Calculated properties

Au$_{5}$CuAs$_{2}$ [I4/mmm, tetragonal] / r2SCAN0 (remark: doubtful: it includes the strain energy of another functional's geometry) / excess enthalpy over a mechanical mixture of Pm$\bar{3}$m Cu$_{3}$As and Pm$\bar{3}$m Au$_{3}$As -4.134 meV atom⁻¹